PBE0 run on ordered Sc0.5Al0.5N in P3m1, at a pressure of 20 GPa finished: calculated band gap = 3.69 eV
GW (G₀W₀@PBE) run on KNbO3 in Amm2, +0.75% shear strain between [100] and [010] finished: calculated band gap = 3.19 eV
HSE06@PBE run on potassium metasilicate in Cmc2_1 finished: calculated band gap = 5.58 eV
HSE06@PBE run on spinel magnesium gallium oxide, (001) plane strained biaxially by -1% finished: calculated band gap = 5.02 eV